Task: estimate the AM05 result for In$_{2}$Ag$_{12}$AlGa (I4/mmm) (remark: doubtful: it includes the strain energy of another functional's geometry).
Answer: ΔE$_{mix}$ vs. P4/mmm InAg$_{6}$Al and P4/mmm InAg$_{6}$Ga 0.694 meV per atom